Calculated properties

free-standing HfO2 slab (parent phase: polar orthorhombic Pca21, orientation: (110), cation layers: 8), polar c axis, coverage of 4 H2O per 36 Å² on each face / PBEsol on r2SCAN+rVV10 geometries (remark: the same calculation in r2SCAN+rVV10 missed its lab check) / surface energy (mean of both faces, relative to the crystal and free H2O at 0 K): -0.74 J/m2 / energy change from the bare film (per H2O taken up, negative if favorable): -1.378 eV
ZrSiO4 (I41/amd), F on O's site, charge +1, atom: O with 1 Si at 1.59 Å and 2 Zr at 2.19 to 2.27 Å, 2.4 Å from the defect / HSE06 ΔSCF on r2SCAN geometries (remark: such values missed their lab check) / core-level O 1s binding-energy shift (relative to the perfect crystal): 0.84 eV
KAu4In6 (P-6m2), r2SCAN structure / PBEsol + Boltzmann transport with a constant mean free path (remark: the same calculation in r2SCAN missed its lab check) / ordinary weak-field Hall coefficient at 295 K (negative if electron-like) (field along a): 1.34 ×10⁻¹⁰ m³/C / ordinary weak-field Hall coefficient at 295 K (negative if electron-like) (field along c): 8.86 ×10⁻¹⁰ m³/C / ordinary weak-field Hall coefficient at 295 K (negative if electron-like) (averaged over directions): 3.84 ×10⁻¹⁰ m³/C
Te-doped 3C-SiC (F-43m, 4.5×10²⁰ cm⁻³, 0.926% of C sites substituted), without spin-orbit coupling, periodic arrangement of neutral dopant atoms, undoped bulk r2SCAN cell dimensions / r²SCAN (remark: not checked against measurements) / shift on doping of the lowest level into which the conduction band edge splits: -0.311 eV / spectral weight of the lowest level into which the conduction band edge splits: 31 % / shift on doping of the second-lowest level into which the conduction band edge splits: 0.012 eV / spectral weight of the second-lowest level into which the conduction band edge splits: 66 %